Computed values

Calculations on Pt5AgSi in P4/mmm (r2SCAN-optimized geometry) with r2SCAN meta-GGA yield a Sharvin conductance per unit area through the (001) plane of 0.877 ×10¹⁵ S/m², a Sharvin conductance per unit area through the (100) plane of 0.881 ×10¹⁵ S/m², a Sharvin conductance per unit area through the (110) plane of 0.867 ×10¹⁵ S/m², a Sharvin conductance per unit area through the (101) plane of 0.918 ×10¹⁵ S/m² and a Sharvin conductance per unit area through the (111) plane of 0.872 ×10¹⁵ S/m².

With r²SCAN ΔSCF on r²SCAN+rVV10 geometries, we obtain for a surface Ru atom (bonded to H, 6 Al and 4 Ru, and to P of the adsorbate; 0.1 Å above the adsorbate-free surface's top heavy atom; one of 2 alike) beside reacted PH3 (split into HP (on Ru) and 2 × H (on Ru)) on bare RuAl(110) (coverage 1.00 per nm²) (remark: its lab check passed, but had no case like this; its calibration, in a metal, may not carry over; other products may be lower) a Ru 3d5/2 core-level binding energy relative to E_F (calibrated against one experimental peak) of 279.22 eV.

Calculations on Zn and Zr co-doped wurtzite GaN (12.5% and 12.5% of cation sites, respectively) (fully relaxed Ga36Zn6Zr6N48 supercell, one special quasi-random structure) with DFT-LDA (remark: not checked against measurements) yield a κ_⊥ (static, perpendicular to c, fixed strain) of 11.13 and a static dielectric constant parallel to c at constant strain, ε_∥^S of 15.18.

With r2SCAN meta-GGA, we obtain for an O atom (bonded to 1 In, 1 Ga and 2 Zn; 2.95 Å from the defect) at an O vacancy holding two H (charge 0; as two H on metals; the missing O was bonded to 2 In, 1 Ga and 1 Zn; nearest metals Zn at 1.9 Å, In at 2.2 Å, Ga at 2.3 Å, In at 2.6 Å and Zn at 3.1 Å) in amorphous In-Ga-Zn oxide (In:Ga:Zn = 2:1:2) (remark: such values missed their lab check; a learned potential made the glass; includes a lasting rearrangement of the glass) a ¹⁷O quadrupole coupling C_Q (eQV_zz/h) of -2.13 MHz and a quadrupolar asymmetry of 0.07.

With ωB97X-D3(BJ), we obtain for gaseous S2F2 (name: disulfur difluoride) a ZPVE of 0.183 eV.

Calculations on an O atom (bonded to 2 In and 1 Ga; 2.42 Å from the defect) at interstitial H (charge +1; as a hydroxyl; nearest metals In at 2.5 Å, In at 2.7 Å, In at 2.7 Å, Zn at 2.7 Å and Ga at 2.7 Å) in InGaZnO4 quenched into the amorphous state at 3 K ps⁻¹ with r2SCAN meta-GGA (remark: not checked against measurements; a learned potential made the glass; without the cell's charged background, about 0.2 eV higher per unit of positive charge; with the core hole its sign may differ) yield an O 1s binding energy shift without final-state effects, relative to the O average in the defect-free film of -0.03 eV and an initial-state chemical shift of the O 1s XPS binding energy from the same atom's defect-free value of 0.15 eV.

Calculations on tetrakis(dimethylamido)hafnium adsorbed on surface-hydroxylated (-111)-oriented monoclinic HfO2 carrying 2.3 terminally bound and 2.3 bridged OH per nm² (10 Pa gas pressure, 1.31 nm² cell) with transition-state theory on optB88-vdW//r²SCAN+rVV10 (remark: not checked against measurements) yield a log10 of the equilibrium fractional coverage by the intact molecule at 250 °C, ignoring reactions of 0.0.

With scalar-relativistic r²SCAN, we obtain for an isolated system of one neutral lithium atom and one neutral tungsten atom (lowest-energy electronic solution found, interaction potential in units of the bare nucleus–nucleus Coulomb energy) (remark: not checked against measurements; lacks spin-orbit coupling, which matters here) a screening function Φ(R = 0.7 Å) of 0.0269, a screening function Φ(R = 0.8 Å) of 0.0190, a screening function Φ(R = 0.9 Å) of 0.0134, a screening function Φ(R = 1 Å) of 0.00938, a screening function Φ(R = 1.1 Å) of 0.00663 and a screening function Φ(R = 1.2 Å) of 0.00478.